First-principles data

compound, symmetry, system, functional, remark, ionization potential (IP) [eV]
(110) Ti3Te4 surface, "C2/m, monoclinic", 7.1 Å film, HSE06 hybrid DFT, -, 4.77
Sr2TeBr2, R-3m, "sheet, 3 layers", HSE06+D3, -, 6.41
InRhO3, Pnma, "(100) surface, 8.1 Å film", HISS, -, 6.71
ScSbO4, P21/c, "(001) surface, 10.5 Å film", DFT-LDA, -, 6.94
Sn2Te5, C2/m, "(100) surface, 17.5 Å film", DFT (PBEsol), -, 4.37
(010) ordered AlP0.6As0.4 surface, "Cm, monoclinic", 7.8 Å film, HISS, -, 6.40
ordered Ga0.5Al0.5Se, -, isolated sheet, rSCAN, doubtful, 5.75
(100) stannite Cu2CdSiTe4 surface, "I-42m, tetragonal", 12.2 Å film, r2SCAN meta-GGA, -, 5.39